Q: What does r2SCAN give for Ti5Ru6 (Immm) (+1% biaxial strain in the (100) plane)?
A: The lattice constant a is 4.242 Å, the lattice constant b is 6.134 Å, the lattice constant c is 12.88 Å, the density is 8.379 g/cm³, the mean distance to the nearest neighbour is 2.601 Å and the shortest distance from Ru to its first shell of neighbours is 2.572 Å.